With DFT-PBEsol, we obtain for TiO2 (anatase, 8 f.u.) with Ti partially replaced by 1 Lu and 1 Ta (lowest-energy configuration found, zero stress, space group P2, axes of the ideal anatase cell with a ≤ b) (remark: the same calculation in PBEsol on the r2SCAN+rVV10 structure missed its lab check) an aa component of the electronic dielectric tensor of 6.09, a relative permittivity at optical frequencies for E ∥ b of 6.09 and a clamped-ion dielectric constant in the c direction of 5.56.
Calculations on the recoil ejection of F from the surface of F-covered α-cristobalite SiO2(101) (4.9 F atoms/nm²) (kick 25° from the outward normal at a random open azimuth to the F atom, which has 1 F-Si bond to the surface and is outermost, 1.63 nm² cell at 0 K) with r2SCAN molecular dynamics (remark: not checked against measurements; from the kinematics of one elastic head-on hit from behind, so not a sputtering threshold) yield an E_min for He ions to deliver the threshold recoil of 14.0 eV, an E_min for Ne ions to deliver the threshold recoil of 8.08 eV, an E_min for Ar ions to deliver the threshold recoil of 9.24 eV, an E_min for Kr ions to deliver the threshold recoil of 13.4 eV, an E_min for Xe ions to deliver the threshold recoil of 18.3 eV and an electron beam energy at the knock-on threshold of 65.7 keV.